- Ti6SeO5 (P-62m), -1% (10-10) biaxial strain: GFN1-xTB (tight binding) energy relative to the unstrained cell 2.158 meV/atom, mean in-plane stress, positive in tension -3.048 GPa
- Rb3KS2 (P-4m2): GGA-PBEsol hole mass (harmonic mean over directions) 2.481 m_e, shear modulus (Hill average) 8.24 GPa, Young's modulus (Hill average) 21.48 GPa, elastic constant C11 28.75 GPa, elastic constant C12 14.74 GPa, elastic constant C13 11.11 GPa
- In3Ga3AlP7 (R3m): r²SCAN volume 22.6 Å³/atom
- In2Al3P4As (R3m), lattice fixed to that of In2Ga3P4As: r²SCAN-L calculated smallest direct gap 1.235 eV
- GeSi5 (I-4m2), uniaxial [110] strain of -2%: r²SCAN lowest optical phonon at the zone centre (negative if imaginary) 122.6 cm⁻¹, mean lattice thermal conductivity at 300 K 69.53 W/(m K), lattice thermal conductivity across the c axis at 300 K 75.99 W/(m K), mean lattice thermal conductivity at 300 K with a single isotope of each element 77.40 W/(m K)
- Hf2TaNbGe2 (Immm): r²SCAN formation energy -0.66 eV/atom
- TiZrSn2As2 (P4mm), lattice fixed to that of TiZrSn2Sb2: HSE (remark: without LO-TO splitting) highest zone-center phonon 210 cm-1
- BaCo2Si2 (I4/mmm): LDA (remark: doubtful: it includes the strain energy of another functional's geometry) formation energy -0.54 eV/atom
- ZrSe (Cmcm): GGA-PBEsol density of states within about 0.4 eV of the Fermi level 0.373 states/eV per atom
- Li3H2F (Immm): HSE electron effective mass 0.67 m_e
- Zr5Al (Cmmm): HSE calculated band gap 0.00 eV
- Cd3ZnSe4 (Cm): MACE-MPA-0 (machine-learned potential) formation energy -0.65 eV/atom